RPA@r2SCAN run on Ga2SeS (space group P21/m) finished: ΔE relative to the P2/m configuration = 2.048 meV/atom
r2SCAN run on CaPdAgSn2 (space group C2) finished: density ρ = 6.845 g/cm³, average nearest-neighbour interatomic distance = 2.792 Å, a = 6.280 Å, unit cell dimension b = 21.32 Å, lattice constant c = 5.972 Å, lattice angle β of the conventional cell = 116.5 deg
HSE06 run on GaSc4YN6 (space group P3m1) finished: formation energy = -1.7 eV per atom
PET-OMat-S+D3(BJ) (machine-learned potential) run on HSbS2 (space group C2/m) finished: V/N = 20 Å3/atom
PBEsol run on AlCuAg2 (space group P4/mmm), lattice parameters set to Ni2CuAl values finished: bulk elastic modulus = 454 GPa
mBEEF run on UAsSb (space group P4/nmm) (remark: doubtful: it includes the strain energy of another functional's geometry) finished: formation energy = -0.4 eV per atom
r2SCAN+rVV10 run on NiCs2F5 (space group P4/mmm) finished: formation energy = -2.6 eV per atom
LDA run on NbTiTe (space group P4/nmm) finished: electronic DOS in a window of about ±0.2 eV centered on the Fermi energy = 0.838 states/eV per atom
r2SCAN run on In2Ir2La (space group I4/mmm) finished: electronic DOS in a window of about ±0.2 eV centered on the Fermi energy = 0.498 states/eV per atom, shear modulus (VRH average) = 18.97 GPa, modulus of elasticity (Hill average) = 53.86 GPa, elastic tensor component C11 = 134.0 GPa, elastic tensor component C12 = 103.3 GPa, elastic tensor component C13 = 89.96 GPa
SG4 run on Ag3NiBa2Si2 (space group P3m1) finished: V/N = 23 Å3/atom
PBEsol run on MnPt2Co (space group I4/mmm) (remark: not the ground state) finished: net spin moment = 1.3 μ_B/atom
MACE-MPA-0 (machine-learned potential) run on PbSi3 (space group P-4m2) finished: bulk elastic modulus = 57 GPa
HSE06 run on CsRbV2N4 (space group F-43m), -3.6% biaxial strain in the (001) plane finished: density ρ = 4.590 g/cm³, average nearest-neighbour interatomic distance = 2.158 Å, shortest Cs nearest-neighbour distance = 3.322 Å, longest Cs–X distance (X = first-shell neighbor) = 3.541 Å, out-of-plane strain ε_⊥ for the (001) orientation = 4.588 %
MACE-MPA-0 (machine-learned potential) run on CaMn2NP (space group Cmcm) finished: V/N = 13 Å3/atom
mBJ run on TlPbGeO3F (space group P-6m2) finished: orientationally averaged effective hole mass (harmonic average) = 1.496 m_0
rVV10 run on C22H14N2 (space group P21/c), at 4 gigapascals finished: electron effective mass m* = 1.16 m_0